We ran HSE06 on r²SCAN geometries on an O atom (neighbours Ga at 1.91 Å (which has 3 O), Zn at 2.09 Å (3 O), In at 2.17 Å (5 O), In at 2.44 Å (6 O); 2.62 Å from the defect) at an O vacancy holding one H (charge 0; as H on metal; the missing O was bonded to 2 Ga and 1 Zn; nearest metals Zn at 1.7 Å, Ga at 1.7 Å, Ga at 2.7 Å, Ga at 3.6 Å and In at 3.8 Å) in low-density a-InGaZnO4 (ρ = 4.75 g/cm³) (remark: a learned potential made the glass; it may ionize in a larger cell; this form is never the stable one in HSE06) and found that its site-projected s spin magnetisation (PAW sphere) is 0.011 electrons and its p contribution to the atom's net spin in its projector augmented-wave (PAW) sphere is 0.057 electrons.